At the DFT-PBEsol level, triclinic As2Ga4PSb (P1) (P1-ordered, unlike-pair fraction 80%) shows an energy relative to the Cm order of -3.420 meV/atom.